Ta3Nb2CrC6 in No. 156, neutral Cr-on-Ta antisite (site 2 of 3), 48-atom supercell, elemental reference states by mBEEF (remark: doubtful: it includes the strain energy of another functional's geometry) -> formation energy E_f 1.7 eV
TaPd9Zn2 in No. 123, neutral vacancy on the Zn sublattice, 48-atom simulation cell by GGA-PBEsol -> N(E) within ~0.4 eV of EF 0.763 states/eV per atom
CdZnO2(1 1 0) surface in No. 36, 9.1 Å thick film by BEEF-vdW (remark: doubtful: it includes the strain energy of another functional's geometry) -> surface formation energy 0.8 J m-2
MgScRhPt in No. 111 by r²SCAN -> cell parameter a 6.448 angstrom, lattice parameter c 6.168 angstrom, ρ_calc 9.514 g/cm3, average nearest-neighbor distance 2.737 angstrom, mean nearest-neighbour (NN) distance of scandium for a coordination number of 14 2.936 angstrom
In2AsSb(1 1 0) surface in No. 26, 15.4 Å thick film by HSE -> CBM depth below vacuum 4.1 eV
YNi3Cu2 in No. 191, Mn incorporated on the Ni sublattice, 1 out of 18 by PET-OMat-S (machine-learned potential) -> ΔE_sub 0.4 eV
Sn2SiGe2(0 1 0) surface in No. 12, 5.7 Å thick film by r²SCAN -> N(E) within ~0.2 eV of EF 0.377 states/eV per atom
PtBi2 in Pnnm, (010) surface, 10.2 Å film by GGA-PBEsol -> work function Φ 4.2 eV
SrZn3 in No. 12 by r²SCAN -> N(E) within ~0.4 eV of EF 0.452 states/eV per atom
Pb2MoO5 in I4mm by ωB97X -> optical absorption threshold at 10 per micron 8.067 eV, optical reflectivity at a wavelength of 589 nm 8.966 %, refractive index at 589 nm 1.855, absorption index k at 589 nm 0.000, refractive index at 193 nm 2.107, absorption index k at 193 nm 0.000; vs observed: Pb2MoO5 (C2/m): refractive index 2.18 (single crystal, at 633 nm)
La6BiO12 in No. 148, F incorporated on the O sublattice (next to 1 Bi), 1 out of 24 by r²SCAN -> N(E) within ~0.4 eV of EF 0.713 states/eV per atom
SrAgCrSe3 in P21/m by GGA-PBEsol -> calculated width of the largest electronic gap close to EF 0.294 eV, calculated ε(lowest unoccupied) − ε(highest occupied) 0.294 eV